Calculations on the reaction O-H* + HfI4 → O-HfI3* + HI on non-crystalline SiO2 with 4.1 surface OH groups per square nanometer (in-plane cell area 1.45 nm², pressure of the gas 10 Pa) with transition-state theory on HSE06-D3(BJ)//r2SCAN+rVV10 (remark: not checked against measurements; one patch of a glass that a learned potential made; the slab has a lower form) yield a Arrhenius activation energy of desorption of the gaseous product (250 °C) of 0.33 eV and a log10 of the rate constant of desorption of the gaseous product in s⁻¹ (250 °C) of 12.0.
Calculations on the reaction AlH3(NMe3) → AlH3* + NMe3 (AlH3(NMe3) = trihydrido(trimethylamine)aluminium) on amorphous Si3N4 with 4.3 NH2 and 4.3 NH per nm² (1.16 nm² cell, gas at 10 Pa) with transition-state theory on HSE06-D3(BJ)//r2SCAN+rVV10 (remark: not checked against measurements; its edge-sharing tetrahedra may be unusually reactive; one patch of a glass that a learned potential made; the slab has a lower form) yield a Arrhenius activation energy of desorption of the gaseous product (250 °C) of 0.45 eV and a log10 of the rate constant of desorption of the gaseous product in s⁻¹ (250 °C) of 11.5.
Calculations on the reaction [C2H5S]* + HfCl4 → Cl* + [C2H5S]HfCl3 at a full inhibitor layer of ethanethiol (bound by EtSH + OH* → C2H5S* + H2O; 3.3 per nm²), less one molecule per cell, on non-crystalline HfO2 with 6.7 surface OH groups per square nanometer (in-plane cell area 1.19 nm², pressure of the gas 10 Pa) with transition-state theory on r2SCAN+rVV10 (remark: not checked against measurements; in the adsorbed product the ligand only bridges to the surface; one patch of a glass that a learned potential made; with estimated vibrations) yield a Arrhenius activation energy of desorption of the gaseous product (250 °C) of 1.59 eV, a log10 of the prefactor of desorption of the gaseous product in s⁻¹ (250 °C) of 20.0 and a log10 of the rate constant of desorption of the gaseous product in s⁻¹ (250 °C) of 4.7.
With transition-state theory on rev-vdW-DF2//r2SCAN+rVV10, we obtain for the reaction O-H* + WF6 → O-WF5* + HF on non-crystalline Al2O3 with 7.2 surface OH groups per square nanometer (in-plane cell area 1.11 nm², pressure of the gas 10 Pa) (remark: not checked against measurements; one patch of a glass that a learned potential made; other bonds change too; the slab has a lower form) a Arrhenius activation energy of desorption of the gaseous product (250 °C) of 0.62 eV and a log10 of the rate constant of desorption of the gaseous product in s⁻¹ (250 °C) of 9.9.
Calculations on the reaction OH* + BuSH → SBu* + H2O (BuSH = butanethiol) on non-crystalline Ta2O5 with 4.7 surface OH groups per square nanometer (in-plane cell area 1.27 nm², pressure of the gas 10 Pa) with transition-state theory on optB88-vdW//r2SCAN+rVV10 (remark: not checked against measurements; one patch of a glass that a learned potential made; the slab has a lower form) yield a Arrhenius activation energy of desorption of the gaseous product (250 °C) of 0.62 eV and a log10 of the rate constant of desorption of the gaseous product in s⁻¹ (250 °C) of 10.0.